With HSE06, we obtain for Hg4ZnS2Te3 [R3m] a formation energy of -0.30 eV/atom.

With SevenNet-0 (machine-learned potential), we obtain for K2TiTeO6 [Fm-3m] a formation energy of -1.91 eV/atom.

Calculations on Ti3C2Si [P63/mmc] with r2SCAN+SOC yield a formation energy of -0.97 eV/atom.

Calculations on Al$_{4}$Cu$_{4}$MoV$_{3}$ [I4mm] with r2SCAN+SOC yield a formation energy of -0.22 eV/atom.

Calculations on AgCu$_{3}$Cl$_{4}$ [I-42m] with r2SCAN yield a formation energy of -0.56 eV/atom.

With SevenNet-0 (machine-learned potential), we obtain for hafnium tin carbide MAX phase [P6$_{3}$/mmc] a formation energy of -0.82 eV/atom.

Calculations on NaInZrSe3 [P21/m] with PET-OMat-S (machine-learned potential) yield a formation energy of -1.05 eV/atom.

Calculations on Zr$_{2}$HfGeC$_{4}$ [P3m1] with PET-OMAD-S (machine-learned potential) yield a formation energy of 0.02 eV/atom.